[DFT (r2SCAN)] rhombohedral La3Co7Cu2 (space group R-3m, rhombohedral): atomic volume = 16.0 Å³ per atom
[DFT (r2SCAN)] orthorhombic Sc2Zn3Ge3 (space group Pmmm, orthorhombic): atomic volume = 16.7 Å³ per atom